EV93 gives Na_{Mg} in Mg₂GaSbN₄ (Pmn2₁) (1 in 8) a total spin moment per cell of 0.998 μB and a maximum local spin moment of 0.229 μB.
r²SCAN+rVV10 predicts that V_{F}× (2-fold site) in AgNi₂GaF₈ (Cmmm) (24-atom cell) has a total spin moment per cell of 7 μB and a maximum local spin moment of 1.770 μB.
r²SCAN+D3(BJ)-ATM gives Mo_{Nb} in Cs₅Nb₂S₄Cl₉ (Immm) (1 in 4) a total spin moment per cell of 1 μB and a maximum local spin moment of 0.739 μB.
TASK predicts that V_{Al}× (site 1 of 2) in GaAl₃Sb₄ (Pmm2) (32-atom cell) (remark: doubtful: the moment doesn't fit the electron count, so bands are partly filled on this k-mesh) has a total spin moment per cell of 1.889 μB and a maximum local spin moment of 0.203 μB.